Task: estimate the r2SCAN, of the electrons alone result for CdBe2Br6 (space group Pmm2).
Answer: birefringence 0.085 and refractive index 1.847